Simulation summary

crystal	system	functional	WBO(Hf–O, ligand phenolic)	bond order between hafnium and coordinated OH⁻ from Wiberg analysis	minimum hafnium–water Wiberg bond index	largest Hf–O(water) Wiberg bond index
aqueous [Hf(C6H5O)(OH)(H2O)6]²⁺	dodecahedral, singlet, ligand bound by 1 phenolic O; ligand, in any protonation state: phenolate	ωB97M-V/SMD//B3LYP-D4 with no outer waters	0.76	0.84	0.30	0.36